Simulation summary

r2SCAN+rVV10 predicts that H2 adsorbed on a full inhibitor layer of 2,2,6,6-tetramethyl-3,5-heptanedione (enol) (bound by Hthd → C11H19O2* + ½ H2; 1.3 per nm²) on pristine W(110) (supercell area of 1.48 nm²) has a shortest adsorbate–surface H–W distance (H of the adsorbate, W of the surface) of 3.56 Å and a Bader charge of the adsorbate of -0.02 e.
transition-state theory on r2SCAN+rVV10 predicts that the reaction O-H* + Cu(dmap)2 → O-Cu(dmap)* + Hdmap (Cu(dmap)2 = bis(1-dimethylamino-2-propoxo)copper) at a full inhibitor layer of (dimethylamino)trimethylsilane (bound by SiMe3(NMe2) + H* → SiC3H9* + C2H7N; 2.8 per nm²) on OH-terminated amorphous SiO2 (4.1 OH nm⁻²) (at a gas pressure of 10 Pa, in a 1.45 nm² simulation cell) (remark: not checked against measurements; crowded by its periodic images; one patch of a glass that a learned potential made; the slab has a lower form; with estimated vibrations) has an Arrhenius activation energy Ea with the adsorbed state as initial state, T = 250 °C of 1.98 eV, a base-10 logarithm of the Arrhenius A factor for reaction from the adsorbed precursor state in s⁻¹ at 250 °C of 9.9 and a log k (base 10, k in s⁻¹) for the surface reaction from the adsorbed state at 250 °C of -9.2.
transition-state theory on r2SCAN+rVV10 gives the reaction MoCl5 → MoCl4* + Cl* at a full inhibitor layer of acetic acid (bound by AcOH + OH* → C2H3O2* + H2O; 3.4 per nm²) on amorphous WO3 with 4.1 OH/nm² (model of the native oxide on W) (at a gas pressure of 10 Pa, in a 1.46 nm² simulation cell) (remark: not checked against measurements; one patch of a glass that a learned potential made; with estimated vibrations) an Arrhenius activation energy Ea with the adsorbed state as initial state, T = 400 °C of 0.50 eV, a base-10 logarithm of the Arrhenius A factor for reaction from the adsorbed precursor state in s⁻¹ at 400 °C of 13.2, a log k (base 10, k in s⁻¹) for the surface reaction from the adsorbed state at 400 °C of 9.5, a common logarithm of the rate coefficient for the reverse process (per second) at 400 °C of 6.6 and a base-10 logarithm of the per-site forward rate in s⁻¹ at 400 °C, assuming no reverse reaction of 2.9.
transition-state theory on r2SCAN+rVV10 predicts that H2O adsorbed on a full inhibitor layer of 1,3-dimethylimidazol-2-ylidene (bound by IMe → C5H7N2* + ½ H2; 3.4 per nm²) on pristine Cu(111) (supercell area of 1.48 nm²) (remark: this method missed its lab check on layers' densities and losses) has an Arrhenius activation energy Ea,des for desorption of the intact molecule, T = 250 °C of 0.38 eV, a log10 of the pre-exponential factor for molecular desorption in s⁻¹ at 250 °C of 14.8, a log10[k_des,mol (s⁻¹)] at 150 °C of 10.3, a log10[k_des,mol (s⁻¹)] at 250 °C of 11.2, a log10[k_des,mol (s⁻¹)] at 350 °C of 11.8 and a log10[k_des,mol (s⁻¹)] at 450 °C of 12.2.
transition-state theory on r2SCAN+rVV10 predicts that the reaction O-[C3H9Si]* + MoCl5 → O-MoCl4* + [C3H9Si]Cl at a full inhibitor layer of (dimethylamino)trimethylsilane (bound by SiMe3(NMe2) + H* → SiC3H9* + C2H7N; 3.1 per nm²), less one molecule per cell, on hydroxylated monoclinic HfO2(-111) surface with 2.3 terminal and 2.3 bridging OH groups per nm² (at a gas pressure of 10 Pa, in a 1.31 nm² simulation cell) (remark: not checked against measurements; other bonds change too; the reference layer relaxed to a lower form; with estimated vibrations) has a base-10 logarithm of the Arrhenius A factor for reaction from the adsorbed precursor state in s⁻¹ at 400 °C of 13.2 and a log k (base 10, k in s⁻¹) for the surface reaction from the adsorbed state at 400 °C of 6.8.
transition-state theory on rev-vdW-DF2//r2SCAN+rVV10 predicts that the reaction C2H5O* + H2O → EtOH + OH* at a full inhibitor layer of ethanol (bound by EtOH + OH* → C2H5O* + H2O; 5.6 per nm²) on Cu2O(100) surface bearing 5.6 bridging OH groups per nm², representing the native oxide of copper (at a gas pressure of 10 Pa, in a 1.43 nm² simulation cell) (remark: r2SCAN+rVV10 missed its lab check on layers' densities and losses) has an Arrhenius activation energy Ea with the adsorbed state as initial state, T = 250 °C of 0.78 eV, a log k (base 10, k in s⁻¹) for the surface reaction from the adsorbed state at 250 °C of 4.4, a common logarithm of the rate coefficient for the reverse process (per second) at 250 °C of 9.6 and a log10 of the reaction probability at 250 °C of -11.1.
r2SCAN+rVV10 predicts that MoOCl4 adsorbed on bare Rh(111) (0.99 nm² cell) (remark: a lower, reacted state exists; r2SCAN+rVV10's magnetism here may be an artefact) has an energy of molecular adsorption, with negative values meaning bound of -4.07 eV.
transition-state theory on rev-vdW-DF2//r2SCAN+rVV10 predicts that methoxo(methyl)bis(methylcyclopentadienyl)hafnium adsorbed on fully OH-covered 4H-SiC(0001) with one OH on each top Si site (at a gas pressure of 10 Pa, in a 0.98 nm² simulation cell) (remark: not checked against measurements; on the hexagonally stacked one of this polytype's two terraces) has a lg θeq for molecular adsorption at 250 °C, with no reactions considered of -9.0.
transition-state theory on r2SCAN+rVV10 gives the reaction MoF6 → MoF5* + F* on germanium (100) surface, 2×1 dimer reconstruction, with one hydrogen atom on each dimer atom (at a gas pressure of 10 Pa, in a 1.28 nm² simulation cell) (remark: this method missed its lab check on sticking probabilities; a structure isn't fully relaxed; an electron probably moves on adsorption; its electronic state is in doubt; with estimated vibrations) a base-10 logarithm of the Arrhenius A factor for reaction from the adsorbed precursor state in s⁻¹ at 250 °C of 11.5 and a log k (base 10, k in s⁻¹) for the surface reaction from the adsorbed state at 250 °C of -5.3.
optB88-vdW//r2SCAN+rVV10 gives the reaction Ru(EtCp)2 → C14H17Ru* + H* (by C-H scission, on the surface's metal atoms; Ru(EtCp)2 = bis(ethylcyclopentadienyl)ruthenium) on Mo(110), with half a layer of O in threefold hollows (2×1) (1.12 nm² cell) (remark: not checked against measurements) an energy of the adsorbed products relative to the separated reactants of -1.15 eV.
transition-state theory on optB88-vdW//r2SCAN+rVV10 predicts that bis(ethylcyclopentadienyl)ruthenium adsorbed on a full inhibitor layer of butylsilane (bound by SiH3(nBu) → SiC4H11* + ½ H2; 5.6 per nm²), less one molecule per cell, on bare TiN(100) (1.78 nm² cell) (remark: not checked against measurements; with estimated vibrations) has a log10[k_des,mol (s⁻¹)] at 150 °C of 9.6, a log10[k_des,mol (s⁻¹)] at 250 °C of 11.3 and a log10[k_des,mol (s⁻¹)] at 350 °C of 12.4.
transition-state theory on ωB97M-V//r2SCAN+rVV10 predicts that tricarbonyl(trimethylenemethane)ruthenium adsorbed on a full inhibitor layer of butylphosphonic acid (bound by BuPO3H2 + OH* → PC4H10O3* + H2O; 4.7 per nm²), less one molecule per cell, on OH-terminated amorphous Ta2O5 (4.7 OH nm⁻²) (supercell area of 1.27 nm²) (remark: not checked against measurements; one patch of a glass that a learned potential made; the reference layer relaxed to a lower form; the slab has a lower form; with estimated vibrations) has an Arrhenius activation energy Ea,des for desorption of the intact molecule, T = 250 °C of 0.63 eV, a log10[k_des,mol (s⁻¹)] at 150 °C of 10.1, a log10[k_des,mol (s⁻¹)] at 250 °C of 11.5 and a log10[k_des,mol (s⁻¹)] at 350 °C of 12.5.